First-principles data

Q: What does PBEsol give for tetragonal TaSbO5 (P4/nmm)?
A: The electron effective mass is 0.43 m_e.

Q: What does BEEF-vdW give for rhombohedral In5NAs4 (R3m)?
A: The formation energy is 0.0 eV/atom.

Q: What does r2SCAN give for orthorhombic Cd4BeSSe4 (Imm2) (remark: doubtful)?
A: The static dielectric constant is 11.

Q: What does HSEsol give for hexagonal NiB2 (P63/mmc)?
A: The volume is 8 Å³/atom.

Q: What does PBEsol+D3(BJ) give for GaAl2As2Sb (Imm2) (+1.2% biaxial strain in the (010) plane)?
A: The energy relative to the unstrained cell is 3.060 meV/atom and the mean in-plane stress, positive in tension is 1.637 GPa.

Q: What does rSCAN give for cubic Al2RuZr (F-43m)?
A: The calculated band gap is 0.4 eV.

Task: estimate the HSE06 result for hexagonal lead(II) telluride (P63/mmc) ([11-20] axis strained uniaxially by -0.8%).
Answer: mean transverse strain 0.248 %

Task: estimate the PET-OMAD-S (machine-learned potential) result for Cs2Sb2STe2Se (P1).
Answer: bulk modulus 10 GPa

Q: What does r2SCAN give for triclinic Ag2BeGeTe3Se (P1) ((001) biaxial strain, ε = +1.5%)?
A: The energy relative to the unstrained cell is 1.903 meV/atom and the mean in-plane stress, positive in tension is 0.736 GPa.

Q: What does HISS give for rhombohedral Al2Ga3NSb4 (R3m)?
A: The density of states within about 0.2 eV of the Fermi level is 0.077 states/eV per atom.

Q: What does r2SCAN give for trigonal Cd2Ag2Ba3As4 (P-3m1) (same cell size and shape as Ba3Au2Cd2As4)?
A: The lowest optical phonon at the zone centre (negative if imaginary) is 35.29 cm⁻¹.

Task: estimate the optB86b-vdW result for BaSiP2O8 (C2/m) (remark: doubtful: it includes the strain energy of another functional's geometry).
Answer: formation energy -2.8 eV/atom

Q: What does r2SCAN+rVV10 give for rhombohedral In4ZnCdO8 (R3m)?
A: The calculated smallest direct gap is 0.955 eV.

Q: What does PET-OMat-S+D3(BJ) (machine-learned potential) give for Hg7Se5Te2 (R3m) (remark: without LO-TO splitting)?
A: The highest zone-center phonon is 171 cm-1.

Task: estimate the HSE06 result for rhombohedral Ti3C2 (R-3c) (same cell size and shape as Mo3C2).
Answer: density of states within about 0.2 eV of the Fermi level 0.415 states/eV per atom

Task: estimate the PET-OMat-S (machine-learned potential) result for Co2ZnSn (Fm-3m) (+1.6% biaxial strain in the (110) plane).
Answer: lowest optical phonon at the zone centre (negative if imaginary) 153.6 cm⁻¹